## BaCa3Zr4O12 (P-42m)
rigid-ion Morse (force field) results
remark: doubtful: the cell and its end members may not have kept one structure
mixing energy relative to BaZrO3 and CaZrO3 in the I4/mcm structure: 18.94 meV/atom

## Ba3CaZr4O12 (P-42m)
SevenNet-l3i5+D3(BJ) (machine-learned potential) results
remark: doubtful: the cell and its end members may not have kept one structure
mixing energy relative to BaZrO3 and CaZrO3 in the I4/mcm structure: 17.89 meV/atom